Simulation summary

transition-state theory on HSE06-D3(BJ)//r2SCAN+rVV10 gives the reaction O-H* + WCl5 → O-WCl4* + HCl on methylated a-SiO2 representing SiOCH, with surface densities of 2.8 nm⁻² for Si-CH3 and 1.4 nm⁻² for OH (10 Pa gas pressure, 1.45 nm² cell) (remark: r2SCAN+rVV10 missed its lab check on sticking probabilities; one patch of a glass that a learned potential made; the slab may have a lower form) a log10(r_net / s⁻¹) per site at 150 °C, competing reactions neglected of 3.6, a log10(r_net / s⁻¹) per site at 250 °C, competing reactions neglected of 2.8, a log10(r_net / s⁻¹) per site at 350 °C, competing reactions neglected of 2.1 and a log10(r_net / s⁻¹) per site at 450 °C, competing reactions neglected of 1.7. transition-state theory on r2SCAN+rVV10 predicts that the reaction [C6H6N]* + W(CO)6 → [C6H6N]W(CO)5* + CO at a full inhibitor layer of aniline (bound by aniline + OH* → C6H6N* + H2O; 4.5 per nm²), less one molecule per cell, on OH-terminated amorphous Al2O3 (7.2 OH nm⁻²) (10 Pa gas pressure, 1.11 nm² cell) (remark: not checked against measurements; one patch of a glass that a learned potential made; the slab has a lower form; with estimated vibrations) has a log10(r_net / s⁻¹) per site at 150 °C, competing reactions neglected of -17.5, a log10(r_net / s⁻¹) per site at 250 °C, competing reactions neglected of -14.3 and a log10(r_net / s⁻¹) per site at 350 °C, competing reactions neglected of -12.1.